When an In atom (neighbours O at 2.07, 2.12, 2.13, 2.16 and 2.18 Å; nearest metal Zn at 3.19 Å; 4.91 Å from the defect) at an O vacancy holding one H (charge 0; as H on metal; the missing O was bonded to 2 In and 1 Zn; nearest metals In at 2.0 Å, In at 2.0 Å, Zn at 2.2 Å, Ga at 2.9 Å and Ga at 3.0 Å) in amorphous form of InGaZnO₄ is calculated with LAK on r2SCAN geometries (remark: not checked against measurements; a learned potential made the glass; it may ionize in a larger cell; the isotropic part lacks core polarization; this form is never the stable one in HSE06), the ¹¹⁵In isotropic hyperfine coupling constant is 49.2 MHz, the smallest-magnitude principal value of the ¹¹⁵In hyperfine tensor is 47.0 MHz, the ¹¹⁵In hyperfine interaction along the principal axis of second-strongest coupling is 47.5 MHz and the ¹¹⁵In HFCC (largest-magnitude principal component) is 53.0 MHz.
We ran LAK on r2SCAN geometries on an In atom (neighbours O at 2.11, 2.13, 2.16, 2.23, 2.24 and 2.27 Å; nearest metal Ga at 3.03 Å; 5.25 Å from the defect) at an O vacancy (charge +1; the missing O was bonded to 2 Ga and 1 Zn; nearest metals Ga at 1.7 Å, Ga at 2.5 Å, Zn at 2.6 Å, Ga at 2.9 Å and Ga at 3.5 Å) in amorphous multicomponent oxide with In, Ga and Zn cations in a mole ratio of 1:4:1 (remark: not checked against measurements; a learned potential made the glass; it may ionize in a larger cell; the isotropic part lacks core polarization; this form is never the stable one in HSE06) and found that its ¹¹⁵In isotropic hyperfine coupling constant is 89.0 MHz, its smallest-magnitude principal value of the ¹¹⁵In hyperfine tensor is 87.0 MHz, its ¹¹⁵In hyperfine interaction along the principal axis of second-strongest coupling is 87.0 MHz and its ¹¹⁵In HFCC (largest-magnitude principal component) is 92.0 MHz.
We ran r²SCAN on an In atom (neighbours O at 2.08, 2.09, 2.14, 2.20 and 2.23 Å; nearest metal Zn at 2.92 Å; 2.09 Å from the defect) at an O vacancy with one H 2.6 Å away (charge 0; as H on metal; the missing O was bonded to 3 In; the metals nearest to the vacant site are In at 2.0 Å, In at 2.1 Å, In at 2.3 Å, Zn at 3.3 Å and Zn at 3.3 Å) in indium zinc oxide (amorphous, 5 In per 1 Zn) (remark: not checked against measurements; a learned potential made the glass; it may ionize in a larger cell; this method's Ga and In couplings were 30 to 70% too small in two measured radicals; the isotropic part lacks core polarization; this form is never the stable one in HSE06) and found that its ¹¹⁵In isotropic hyperfine coupling constant is 167 MHz, its smallest-magnitude principal value of the ¹¹⁵In hyperfine tensor is 157 MHz, its ¹¹⁵In hyperfine interaction along the principal axis of second-strongest coupling is 158 MHz and its ¹¹⁵In HFCC (largest-magnitude principal component) is 185 MHz.
We ran r²SCAN on an In atom (neighbours O at 2.13, 2.13, 2.15, 2.33 and 2.46 Å; nearest metal Ga at 2.93 Å; 1.96 Å from the defect) with the most spin in its sphere at an O vacancy (charge +1; the missing O was bonded to 2 In and 1 Ga; nearest metals In at 2.0 Å, Ga at 2.0 Å, In at 2.0 Å, In at 3.5 Å and In at 3.9 Å) in amorphous In-Ga oxide (In:Ga = 2:1) (remark: not checked against measurements; a learned potential made the glass; the structure isn't a minimum in HSE06; it may ionize in a larger cell; this method's Ga and In couplings were 30 to 70% too small in two measured radicals; the isotropic part lacks core polarization; this form is never the stable one in HSE06) and found that its ¹¹⁵In isotropic hyperfine coupling constant is 1939 MHz, its smallest-magnitude principal value of the ¹¹⁵In hyperfine tensor is 1890 MHz, its ¹¹⁵In hyperfine interaction along the principal axis of second-strongest coupling is 1892 MHz and its ¹¹⁵In HFCC (largest-magnitude principal component) is 2035 MHz.
We ran HSE06 on r2SCAN geometries on an In atom (neighbours O at 2.02, 2.08, 2.20 and 2.24 Å; H at 2.28 Å; nearest metal In at 3.03 Å; 2.13 Å from the defect) at an O vacancy holding one H (charge 0; as H on metal; the missing O was bonded to 3 In and 1 Zn; nearest metals In at 2.0 Å, In at 2.1 Å, In at 2.4 Å, Zn at 2.5 Å and Zn at 3.5 Å) in amorphous multicomponent oxide with In, Ga and Zn cations in a mole ratio of 2:1:1 (remark: not checked against measurements; a learned potential made the glass; it may ionize in a larger cell; this method's Ga and In couplings were 30 to 70% too small in two measured radicals; the isotropic part lacks core polarization; this form is never the stable one in HSE06) and found that its ¹¹⁵In isotropic hyperfine coupling constant is 1043 MHz, its smallest-magnitude principal value of the ¹¹⁵In hyperfine tensor is 1000 MHz, its ¹¹⁵In hyperfine interaction along the principal axis of second-strongest coupling is 1007 MHz and its ¹¹⁵In HFCC (largest-magnitude principal component) is 1120 MHz.
When an In atom (neighbours O at 2.04, 2.05, 2.06 and 2.07 Å; nearest metal Zn at 3.10 Å; 4.34 Å from the defect) at an O vacancy with one H 2.7 Å away (charge 0; as H on metal; the missing O was bonded to 1 In and 3 Zn; the metals nearest to the vacant site are Zn at 1.9 Å, Zn at 2.0 Å, In at 2.2 Å, Zn at 2.2 Å and Zn at 3.1 Å) in amorphous multicomponent oxide with In, Ga and Zn cations in a mole ratio of 5:1:6 is calculated with LAK on r2SCAN geometries (remark: not checked against measurements; a learned potential made the glass; it may ionize in a larger cell; the isotropic part lacks core polarization; this form is never the stable one in HSE06), the ¹¹⁵In isotropic hyperfine coupling constant is 242 MHz, the smallest-magnitude principal value of the ¹¹⁵In hyperfine tensor is 238 MHz, the ¹¹⁵In hyperfine interaction along the principal axis of second-strongest coupling is 238 MHz and the ¹¹⁵In HFCC (largest-magnitude principal component) is 249 MHz.
When an In atom (neighbours O at 2.04, 2.08, 2.17, 2.20 and 2.25 Å; nearest metal Ga at 3.11 Å; 2.75 Å from the defect) at an O vacancy holding one H (charge 0; as H on metal; the missing O was bonded to 1 In, 2 Ga and 1 Zn; nearest metals Zn at 1.7 Å, Ga at 1.9 Å, Ga at 2.3 Å, In at 2.7 Å and Ga at 3.2 Å) in amorphous In-Ga-Zn oxide (In:Ga:Zn = 1:3:6) is calculated with LAK on r2SCAN geometries (remark: not checked against measurements; a learned potential made the glass; it may ionize in a larger cell; the isotropic part lacks core polarization; this form is never the stable one in HSE06), the ¹¹⁵In isotropic hyperfine coupling constant is 160 MHz, the smallest-magnitude principal value of the ¹¹⁵In hyperfine tensor is 158 MHz, the ¹¹⁵In hyperfine interaction along the principal axis of second-strongest coupling is 159 MHz and the ¹¹⁵In HFCC (largest-magnitude principal component) is 162 MHz.
When an In atom (neighbours O at 2.09, 2.11, 2.13, 2.21 and 2.32 Å; nearest metal In at 2.99 Å; 1.93 Å from the defect) at an O vacancy with one H 3.3 Å away (charge 0; as H on metal; the missing O was bonded to 2 In, 1 Ga and 1 Zn; the metals nearest to the vacant site are In at 1.9 Å, In at 2.0 Å, In at 2.6 Å, In at 2.8 Å and Ga at 3.4 Å) in amorphous multicomponent oxide with In, Ga and Zn cations in a mole ratio of 2:3:1 is calculated with HSE06 on r2SCAN geometries (remark: not checked against measurements; a learned potential made the glass; this method's Ga and In couplings were 30 to 70% too small in two measured radicals; the isotropic part lacks core polarization; this form is never the stable one in HSE06), the ¹¹⁵In isotropic hyperfine coupling constant is 830 MHz, the smallest-magnitude principal value of the ¹¹⁵In hyperfine tensor is 782 MHz, the ¹¹⁵In hyperfine interaction along the principal axis of second-strongest coupling is 784 MHz and the ¹¹⁵In HFCC (largest-magnitude principal component) is 924 MHz.
We ran HSE06 on r2SCAN geometries on an In atom (neighbours O at 2.11, 2.13, 2.14, 2.14 and 2.18 Å; nearest metal Zn at 3.14 Å; 4.79 Å from the defect) at an O vacancy holding one H (charge 0; as H on metal; the missing O was bonded to 2 In and 1 Zn; nearest metals In at 2.1 Å, In at 2.2 Å, Zn at 2.8 Å, In at 3.5 Å and Zn at 3.7 Å) in indium zinc oxide (amorphous, 2 In per 1 Zn) (remark: not checked against measurements; a learned potential made the glass; it may ionize in a larger cell; this method's Ga and In couplings were 30 to 70% too small in two measured radicals; the isotropic part lacks core polarization; this form is never the stable one in HSE06) and found that its ¹¹⁵In isotropic hyperfine coupling constant is 84.6 MHz, its smallest-magnitude principal value of the ¹¹⁵In hyperfine tensor is 83.7 MHz, its ¹¹⁵In hyperfine interaction along the principal axis of second-strongest coupling is 84.1 MHz and its ¹¹⁵In HFCC (largest-magnitude principal component) is 85.8 MHz.
We ran r²SCAN on an In atom (neighbours O at 2.13, 2.14, 2.15 and 2.20 Å; nearest metal Zn at 2.98 Å; 2.73 Å from the defect) with the most spin in its sphere at an O vacancy holding one H (charge 0; as H on metal; the missing O was bonded to 1 In and 3 Zn; nearest metals Zn at 1.9 Å, Zn at 2.2 Å, Zn at 2.2 Å, In at 2.7 Å and Zn at 3.1 Å) in amorphous In-Zn oxide (In:Zn = 1:5) (remark: not checked against measurements; a learned potential made the glass; it may ionize in a larger cell; this method's Ga and In couplings were 30 to 70% too small in two measured radicals; the isotropic part lacks core polarization; this form is never the stable one in HSE06) and found that its ¹¹⁵In isotropic hyperfine coupling constant is 2344 MHz, its smallest-magnitude principal value of the ¹¹⁵In hyperfine tensor is 2279 MHz, its ¹¹⁵In hyperfine interaction along the principal axis of second-strongest coupling is 2281 MHz and its ¹¹⁵In HFCC (largest-magnitude principal component) is 2470 MHz.
When an In atom (neighbours O at 2.05, 2.09, 2.13, 2.18, 2.30 and 2.36 Å; nearest metal Ga at 2.99 Å; 2.71 Å from the defect) at an O vacancy with one H 3.1 Å away (charge 0; as a hydroxyl; the missing O was bonded to 1 In and 2 Ga; the metals nearest to the vacant site are Ga at 1.5 Å, Ga at 1.5 Å, Ga at 3.0 Å, In at 3.0 Å and In at 3.4 Å) in indium gallium oxide (amorphous, 1 In per 5 Ga) is calculated with HSE06 on r2SCAN geometries (remark: not checked against measurements; a learned potential made the glass; this method's Ga and In couplings were 30 to 70% too small in two measured radicals; the isotropic part lacks core polarization; this form is never the stable one in HSE06), the ¹¹⁵In isotropic hyperfine coupling constant is 44.2 MHz, the smallest-magnitude principal value of the ¹¹⁵In hyperfine tensor is 42.7 MHz, the ¹¹⁵In hyperfine interaction along the principal axis of second-strongest coupling is 43.1 MHz and the ¹¹⁵In HFCC (largest-magnitude principal component) is 46.8 MHz.
We ran HSE06 on r2SCAN geometries on an In atom (neighbours O at 2.10, 2.14 and 2.17 Å; nearest metal Ga at 2.96 Å; 1.73 Å from the defect) with the most spin in its sphere at an O vacancy holding one H (charge 0; as H on metal; the missing O was bonded to 2 In and 1 Ga; nearest metals Ga at 1.6 Å, In at 1.7 Å, Ga at 3.3 Å, In at 3.4 Å and Zn at 3.5 Å) in amorphous multicomponent oxide with In, Ga and Zn cations in a mole ratio of 2:1:2 (remark: not checked against measurements; a learned potential made the glass; it may ionize in a larger cell; this method's Ga and In couplings were 30 to 70% too small in two measured radicals; the isotropic part lacks core polarization; this form is never the stable one in HSE06) and found that its ¹¹⁵In isotropic hyperfine coupling constant is 6476 MHz, its smallest-magnitude principal value of the ¹¹⁵In hyperfine tensor is 6380 MHz, its ¹¹⁵In hyperfine interaction along the principal axis of second-strongest coupling is 6384 MHz and its ¹¹⁵In HFCC (largest-magnitude principal component) is 6666 MHz.
We ran HSE06 on r2SCAN geometries on an In atom (neighbours O at 2.01, 2.08, 2.24 and 2.30 Å; nearest metal Ga at 2.82 Å; 2.66 Å from the defect) with the most spin in its sphere at an O vacancy holding one H (charge 0; as H on metal; the missing O was bonded to 1 In and 2 Ga; nearest metals Ga at 2.0 Å, Ga at 2.3 Å, In at 2.4 Å, In at 2.7 Å and In at 3.5 Å) in indium gallium oxide (amorphous, 1 In per 1 Ga) (remark: not checked against measurements; a learned potential made the glass; this method's Ga and In couplings were 30 to 70% too small in two measured radicals; the isotropic part lacks core polarization; this form is never the stable one in HSE06) and found that its ¹¹⁵In isotropic hyperfine coupling constant is 2937 MHz, its smallest-magnitude principal value of the ¹¹⁵In hyperfine tensor is 2848 MHz, its ¹¹⁵In hyperfine interaction along the principal axis of second-strongest coupling is 2855 MHz and its ¹¹⁵In HFCC (largest-magnitude principal component) is 3110 MHz.
When an In atom (neighbours O at 2.16, 2.18, 2.20, 2.20, 2.22 and 2.30 Å; nearest metal In at 3.18 Å; 5.02 Å from the defect) at an O vacancy with one H 3.6 Å away (charge 0; as H on metal; the missing O was bonded to 3 In and 1 Ga; the metals nearest to the vacant site are Zn at 1.7 Å, Ga at 1.8 Å, In at 2.5 Å, Zn at 2.9 Å and Zn at 3.5 Å) in amorphous multicomponent oxide with In, Ga and Zn cations in a mole ratio of 3:1:2 is calculated with r²SCAN (remark: not checked against measurements; a learned potential made the glass; this method's Ga and In couplings were 30 to 70% too small in two measured radicals; the isotropic part lacks core polarization; this form is never the stable one in HSE06), the ¹¹⁵In isotropic hyperfine coupling constant is 174 MHz, the smallest-magnitude principal value of the ¹¹⁵In hyperfine tensor is 169 MHz, the ¹¹⁵In hyperfine interaction along the principal axis of second-strongest coupling is 170 MHz and the ¹¹⁵In HFCC (largest-magnitude principal component) is 184 MHz.
When an In atom (neighbours O at 2.14, 2.15, 2.20 and 2.22 Å; H at 2.42 Å; nearest metal Ga at 3.02 Å; 2.26 Å from the defect) with the most spin in its sphere at an O vacancy holding one H (charge 0; as H on metal; the missing O was bonded to 1 In and 3 Ga; nearest metals Ga at 1.4 Å, Ga at 2.2 Å, In at 2.3 Å, Ga at 2.7 Å and Ga at 3.3 Å) in indium gallium oxide (amorphous, 1 In per 2 Ga) is calculated with LAK on r2SCAN geometries (remark: not checked against measurements; a learned potential made the glass; it may ionize in a larger cell; the isotropic part lacks core polarization; this form is never the stable one in HSE06), the ¹¹⁵In isotropic hyperfine coupling constant is 5632 MHz, the smallest-magnitude principal value of the ¹¹⁵In hyperfine tensor is 5552 MHz, the ¹¹⁵In hyperfine interaction along the principal axis of second-strongest coupling is 5553 MHz and the ¹¹⁵In HFCC (largest-magnitude principal component) is 5792 MHz.
When an In atom (neighbours O at 2.11, 2.12, 2.15 and 2.16 Å; nearest metal Zn at 3.27 Å; 2.12 Å from the defect) with the most spin in its sphere at an O vacancy holding one H (charge 0; as H on metal; the missing O was bonded to 3 In; nearest metals In at 2.0 Å, In at 2.1 Å, In at 2.1 Å, Ga at 3.5 Å and In at 3.8 Å) in amorphous multicomponent oxide with In, Ga and Zn cations in a mole ratio of 3:1:1 is calculated with HSE06 on r2SCAN geometries (remark: not checked against measurements; a learned potential made the glass; it may ionize in a larger cell; this method's Ga and In couplings were 30 to 70% too small in two measured radicals; the isotropic part lacks core polarization; this form is never the stable one in HSE06), the ¹¹⁵In isotropic hyperfine coupling constant is 5025 MHz, the smallest-magnitude principal value of the ¹¹⁵In hyperfine tensor is 4947 MHz, the ¹¹⁵In hyperfine interaction along the principal axis of second-strongest coupling is 4956 MHz and the ¹¹⁵In HFCC (largest-magnitude principal component) is 5172 MHz.